## Pu2I3F [C2/m]
r2SCAN+rVV10 results
E_VBM − E_VBM(opposite spin): 2.96 eV
width of the fully spin-polarized energy window above the CBM: 0.75 eV

## CeCmV2O8 [I-4m2, tetragonal]
r2SCAN+U results
E_VBM − E_VBM(opposite spin): 3.07 eV
width of the fully spin-polarized energy window above the CBM: 0.19 eV

## Rb2InTiCl6 [P21/c]
r2SCAN+U+rVV10 results
E_VBM − E_VBM(opposite spin): 0.19 eV
width of the fully spin-polarized energy window above the CBM: 0.62 eV

## Tl2AcPuS4 [P2/m, monoclinic]
r2SCAN+rVV10 results
E_VBM − E_VBM(opposite spin): 0.65 eV
width of the fully spin-polarized energy window above the CBM: 0.92 eV

## Tl3CeSc2S6 [C2/m]
r2SCAN+rVV10 results
E_VBM − E_VBM(opposite spin): 0.85 eV
width of the fully spin-polarized energy window above the CBM: 0.03 eV

## Cs2PaI2Br4 [C2/m]
r2SCAN+rVV10 results
E_VBM − E_VBM(opposite spin): 1.91 eV
width of the fully spin-polarized energy window above the CBM: 0.49 eV

## InGaCr2O6 [R3, rhombohedral]
r2SCAN+U results
E_VBM − E_VBM(opposite spin): 1.26 eV
width of the fully spin-polarized energy window above the CBM: 0.22 eV

## Rb3OsCl8 [P63mc, hexagonal]
r2SCAN+rVV10 results
E_VBM − E_VBM(opposite spin): 0.16 eV
width of the fully spin-polarized energy window above the CBM: 2.25 eV